Calculated properties

With rev-vdW-DF2, we obtain for Mg substituting for In in intermetallic HfAu2In in Fm-3m (substitution level 1/8) a D(E) averaged from about 0.4 eV below to about 0.4 eV above EF of 0.291 states/eV per atom.
With DFT (PBEsol), we obtain for Cr substituting for Mn in scandium manganese rhodium boride (Sc2MnRh5B2) in P4/mbm (substitution level 1/4) (remark: not the ground state) a D(E) averaged from about 0.4 eV below to about 0.4 eV above EF of 0.471 states/eV per atom, a spin polarization P close to the Fermi level of 40.06 %, a total spin moment ms of the cell of 14.15 μ_B and a largest local magnetic moment (spin contribution) of 3.631 μ_B.